monoclinic AsF9Pb (space group C2/c) by G0W0 from r²SCAN → theoretical Eg^QP (G₀W₀) 4.01 eV
cubic Ac2O6TiZn (space group Fm-3m) by r2SCAN → net spin moment 0.0 μB per atom
Si, doped with 10^18 cm⁻³ B, grown at 720 °C with 10^0 bar of hydrogen by VASP (PBEsol with hybrid band edges) → log10 hole carrier concentration (cm-3) 17.95, log₁₀ of the concentration of compensating charges in cm⁻³ 12.91, log₁₀ of the solute saturation concentration in cm⁻³ 18.83, chemical potential excess over saturation -0.276 eV
TiN gate/9 ML AlN barrier/GaN channel stack (strain +0%, In in channel plane 6) by our DFT code (LDA) (remark: planes in order from the GaN) → 2DEG sheet density 17.7 10¹²/cm², mean barrier height ⟨ΦB⟩ 1.97 eV, minimum nitride-plane buckling 0.55 Å, depth of the confined electron gas 11.5 Å, energy spacing of the quantised sub-bands 0.698 eV
Tl2CaF4 (space group I4/mmm) by r²SCAN+rVV10 → V/N 18 Å3/atom
hexagonal Ac2Si12Th5 (space group P6/mmm) by r²SCAN+rVV10 → V/N 22 Å3/atom
orthorhombic CsPt2 (space group Cmmm) by PBE → net spin moment 0.0 μB per atom
tetragonal Ga2Zr (space group I4/mmm) by r2SCAN → G-modulus 47 GPa, modulus of elasticity 123 GPa
orthorhombic BiCl6Y (space group Amm2), (100) face, against: GaAs by band alignment (HSE06, as a correction to r²SCAN+rVV10) → ΔEc relative to GaAs (HSE06) 0.32 eV, HSE06 valence band offset (hole barrier) from GaAs 2.30 eV, minimum band offset relative to GaAs (HSE06) 0.32 eV
trigonal Ce2NOP (space group P3m1), (01-12) face by r2SCAN → E_surf 1.1 J/m2
orthorhombic Cs2S3Te (space group Pnma) by r²SCAN+rVV10 → net spin moment 0.0 μB per atom
monoclinic BFO (space group P21/c) by r²SCAN+D4 → V/N 9 Å3/atom
trigonal HLiO (space group P-3m1) by r²SCAN+rVV10 → formation energy from the elements -1.6 eV per atom [measured: HLiO (P4/nmm): formation enthalpy -484.93 kJ/mol (298.15 K)]
cubic BrCl3Li4 (space group Pm-3m) by r2SCAN → formation energy from the elements -2.0 eV per atom
tetragonal BaRh2Si2 (space group I4/mmm) by r2SCAN → ρ 6.43 g/cc, energy relative to the most stable decomposition products 20 meV per atom, atomisation energy per atom 5.39 eV per atom, DOS at the Fermi level 0.23 per eV per atom
orthorhombic BaCaPb (space group Pnma) by r2SCAN → ρ 5.47 g/cc, energy relative to the most stable decomposition products -54 meV per atom, atomisation energy per atom 3.10 eV per atom
Σ5(210) symmetric tilt grain boundary of Fe doped with Sn by spin-polarised PBE → ΔE_seg -0.795 eV per solute, weakest-bound solute segregation energy -0.795 eV, dilation perpendicular to the boundary plane 1.43 Å
hydrogen in rhodium with 10 ppm of platinum at +0.8 GPa and 143°C by PBE (remark: positive pressure is hydrostatic tension) → migration energy Em 0.474 eV, binding energy to the trapping centre 0.000372 eV
tetragonal Pb4Ra3Rh4 (space group I4/mmm) by PBE → formation energy from the elements -0.2 eV per atom
K2SrBr3Cl (space group C2) by HSE06 → theoretical min. direct gap 5.57 eV
BaLuInSe4 (space group Pnma) by r²SCAN+rVV10 → formation energy from the elements -1.7 eV per atom
orthorhombic BaCu3Mg2 (space group Cmmm) by r2SCAN → ρ 4.99 g/cc, energy relative to the most stable decomposition products 114 meV per atom, atomisation energy per atom 2.85 eV per atom, DOS at the Fermi level 0.49 per eV per atom
vacancy on a fourfold site next to Sn and Al in Y2O3 at a relative chemical potential Δμ(O) of −4 eV by VASP (PBEsol, Makov-Payne) → thermal ionization energy of the first trapped electron 2.52 eV, U value of the defect -0.266 eV
trigonal AsBe2I (space group P-3m1), (11-20) face by HSE06, with the vacuum from r²SCAN+rVV10 → IP (HSE06) 4.02 eV, electron affinity χ calculated with HSE06 3.31 eV
tetragonal CuOPTh (space group P4/nmm) by r²SCAN+rVV10 → theoretical band-gap energy 0.0 eV
trigonal CuTe2Zr (space group P3m1) by r²SCAN+rVV10 → max. atomic moment 0.45 μ_B, saturation magnetization 0.08 T, Fermi-level spin polarization magnitude 18 %, E(lowest non-FM order) − E(FM) 3 meV per magnetic atom
tetragonal PPd6 (space group I4/mmm) by r2SCAN → ρ 10.63 g/cc, energy relative to the most stable decomposition products 10 meV per atom, atomisation energy per atom 4.32 eV per atom, DOS at the Fermi level 0.43 per eV per atom
Cu/Rh(100) grown at 280 K with a flux of 0.001 ML s⁻¹ by PBE barriers and bonds in kinetic Monte Carlo → log10 of the island density in cm⁻² 12.88, fraction of the seed layer still exposed at 1 ML 7.20 %
tetragonal Al5CaCsGe3 (space group P4mm) by PBE → ρ 3.58 g/cc, energy relative to the most stable decomposition products 27 meV per atom, atomisation energy per atom 3.32 eV per atom, DOS at the Fermi level 0.24 per eV per atom
Pb2PtBr6 (space group P21/c) by r²SCAN+rVV10 → V/N 29 Å3/atom
tetragonal IrKPtSb2 (space group I-4m2) by r²SCAN+rVV10 → net spin moment 0.0 μB per atom
monoclinic Cl7FIrPt (space group C2) by r²SCAN+rVV10 → net spin moment 0.0 μB per atom